Computed values

Crystal, Symmetry, System, Functional, Remark, Result
cubic GaAs, "F-43m, cubic", "Na occupying an interstitial site at an APB on the (110) plane, with an in-plane translation away from the ideal structure, q = +1", r²SCAN (VASP), not checked against measurements, "E_seg at the most favorable fault site, negative for attraction to the fault -0.029 eV; E_seg at the most stable site near the fault, negative for binding -0.091 eV"
"gallium zinc oxide (amorphous, 1 Ga per 1 Zn)", -, "Zn atom (neighbours O at 1.96, 2.00, 2.01 and 2.01 Å; nearest metal Ga at 2.69 Å; 2.57 Å from the defect) at an O vacancy (charge +1; the missing O was bonded to 2 Ga and 1 Zn; nearest metals Ga at 1.7 Å, Ga at 1.9 Å, Zn at 2.6 Å, Zn at 2.8 Å and Ga at 3.3 Å)", LAK on r²SCAN geometries, not checked against measurements; a learned potential made the glass; it may ionize in a larger cell; the isotropic part lacks core polarization; this form is never the stable one in HSE06, ⁶⁷Zn Fermi contact coupling constant 31.2 MHz; ⁶⁷Zn hyperfine principal value (smallest in magnitude) 27.3 MHz; intermediate-magnitude principal component of the zinc-67 hyperfine interaction 29.4 MHz; largest-magnitude ⁶⁷Zn A-tensor principal component 37.0 MHz
cyclo[CCCCH(O)CHCH]* → CCHCHCH(O)CC* on Mo(321), -, -, rev-vdW-DF2, "the barrier may be too low, as DFT didn't follow the whole path", d_TS(C–C) of the breaking bond 2.06 Å; TS imaginary mode frequency with a frozen slab (absolute value) 138 cm^-1; q_Bader(ads) at the TS -2.98 e; ZPVE correction to the forward barrier height -0.06 eV
4H-SiC, -, "Ta interstitial, total magnetization (μB): 0 for q = +3, 1 for q = +2", DD-r²SCAN, such values missed their lab check, emission bandwidth at 0 K for electron capture by a center of charge +3 0.35 eV; free-to-bound emission linewidth at 0 K (hole capture in charge state +2) 0.33 eV
polar orthorhombic (Pca21) Hf0.5Zr0.5O2 with Ca on 3.12% of the cation sites and compensating vacancies on 1.56% of the O sites, -, "(001) film at -1% biaxial strain, one quasi-random Zr16Hf15CaO63 cell, uniform polarization reversal through the tetragonal structure", PBEsol, not checked against measurements, "ferroelectric switching energy barrier 47.6 meV per formula unit; relative energy of the reversed state (initial state = 0, dopants not redistributed) 17.6 meV per formula unit; P_s = ΔP/2 along the c axis 52.3 μC/cm²"
dissociative ionization of gaseous GeHF into GeH + F⁺ + 2 e⁻ by electron impact, -, -, ωB97M-V//ωB97X-D3(BJ), not checked against measurements, 0 K thermochemical limit for the reaction 22.71 eV
gaseous As(OH)⁻, -, "doublet, anion of: hydroxoarsenic", ωB97X-D3(BJ), -, r(As-O) 1.878 Å
"H2O adsorbed on θ-TaN(0001), with a full layer of NH in the places of the next N", -, "coverage 1.12 per nm², intact", r²SCAN+rVV10, an idealized termination, surface preparation energy (distortion to the adsorption geometry) 0.05 eV; ΔE_def of the adsorbate 0.00 eV; interaction energy between the deformed adsorbate and the deformed surface -0.37 eV; nonlocal vdW term of the adsorption energy -0.11 eV; ΔZPE_ads 0.06 eV; highest adsorbate harmonic frequency 3859 cm^-1